Calculated properties

Formula	Case	Theory	Remark	Result
amorphous InGaZnO<sub>4</sub> generated with a cooling rate of 3 K/ps	hydroxyl's O at interstitial H (charge +1)	r2SCAN with half a core hole	such values missed their lab check; a learned potential made the glass; some sites include a lasting rearrangement of the glass	site-averaged O K-edge NEXAFS centroid for the 3 atoms with a first coordination shell of 1 In and 1 Zn (528–548 eV window, 1 eV broadening, calibrated to the experimental peak position of ZnO) 539.98 eV; site-averaged O K-edge NEXAFS centroid for the 4 atoms with a first coordination shell of 1 In and 2 Zn (528–548 eV window, 1 eV broadening, calibrated to the experimental peak position of ZnO) 540.13 eV; O K-edge XANES onset energy shift with respect to the same atom in the defect-free host, 33-site average 1.89 eV; shift of the O K-edge absorption threshold with respect to the same atom in the absence of the defect, minimum across 33 sites 1.30 eV; O K-edge absorption onset shift relative to the same atom without the defect, maximum over 33 sites 2.69 eV; variability (1 SD) of the O K-edge absorption threshold shift across 33 sites 0.34 eV
amorphous In-Ga-O with In:Ga = 3:1	random O atom, defect-free	r2SCAN with a full core hole	such values missed their lab check; a learned potential made the glass	centroid of the O K-edge X-ray absorption spectrum between 528 and 548 eV, broadened by 1 eV, aligned to the experimental peak of ZnO and averaged over the 11 sites where O is coordinated by 4 In 538.25 eV; site-averaged O K-edge NEXAFS centroid for the 8 atoms with a first coordination shell of 1 In and 2 Ga (528–548 eV window, 1 eV broadening, calibrated to the experimental peak position of ZnO) 538.63 eV
amorphous In-Ga-O with In:Ga = 1:1	random O atom, defect-free	r2SCAN with half a core hole	such values missed their lab check; a learned potential made the glass	O K-edge absorption centroid (528–548 eV, 1 eV broadening, calibrated to the measured ZnO peak, maximum over 64 sites) 539.42 eV; O K-edge centroid scatter (1σ, 64 sites) 0.33 eV; site-averaged O K-edge NEXAFS centroid for the 15 atoms with a first coordination shell of 2 In and 1 Ga (528–548 eV window, 1 eV broadening, calibrated to the experimental peak position of ZnO) 538.82 eV; site-averaged O K-edge NEXAFS centroid for the 12 atoms with a first coordination shell of 2 In and 2 Ga (528–548 eV window, 1 eV broadening, calibrated to the experimental peak position of ZnO) 538.98 eV; centroid of the O K-edge X-ray absorption spectrum between 528 and 548 eV, broadened by 1 eV, aligned to the experimental peak of ZnO and averaged over the 7 sites where O is coordinated by 3 In 538.34 eV; site-averaged O K-edge NEXAFS centroid for the 6 atoms with a first coordination shell of 3 In and 1 Ga (528–548 eV window, 1 eV broadening, calibrated to the experimental peak position of ZnO) 538.67 eV